Simulation summary

With PBE+D3(BJ), we obtain for tetragonal tin monoxide (remark: without LO-TO splitting) a highest phonon wavenumber at q = 0 (without LO–TO splitting) of 451 cm-1.